formula & case & functional & remark & Ea(from adsorbed state, 250 °C) in the Arrhenius rate law [eV] & log10 of the forward rate constant from the adsorbed state (s⁻¹) at 250 °C & base-10 logarithm of the reverse rate coefficient in s⁻¹ at 250 °C & log10 of the probability of reaction per gas-surface collision at 250 °C \\
\hline
non-crystalline SiO2 with 4.1 surface OH groups per square nanometer & reaction O-H* + HfCl4 → O-HfCl3* + HCl at a full inhibitor layer of trimethoxy(propyl)silane (bound by Si(nPr)(OMe)3 + H* → SiC5H13O2* + CH4O; 2.8 per nm²), surface cell area 1.45 nm², p = 10 Pa & transition-state theory on rev-vdW-DF2//r2SCAN+rVV10 & not checked against measurements; an unconfirmed saddle; one patch of a glass that a learned potential made; the slab has a lower form; with estimated vibrations & 1.22 & 1.4 & 9.8 & -10.1 \\